Computed values

* ThTl2Au2Te4 (C2/m): TASK calculated largest eigenvalue gap in the neighborhood of the Fermi level 1.323 eV, calculated gap between the highest occupied and lowest unoccupied levels 1.323 eV
* ScTa4Fe5 (P4/mmm): rev-vdW-DF2 net magnetic moment μ 0.28 μB per atom